Simulation summary

With LDA, we obtain for the (1 0 0) facet of monoclinic RhLaSi2 (P2_1/m, #11) (d_slab = 8.8 Å) (remark: doubtful: it includes the strain energy of another functional's geometry) a surface energy of 1.48 J m-2.